Computed values

Calculations on O interstitial migration in Mo$_2$C in No. 60 with PBEsol on rescaled r2SCAN geometries (remark: not checked against measurements; the lowest interstitial has a host atom off its site, which may take a high barrier to reach; in the undisturbed crystal it would dissolve less, bind to vacancies more strongly and perhaps move faster; reaching this path from the most stable site may cost more) yield a migration barrier for diffusion along [001] (without zero-point energy) of 0.91 eV and a migration barrier for diffusion along [001] (with zero-point energy from r2SCAN) of 0.86 eV.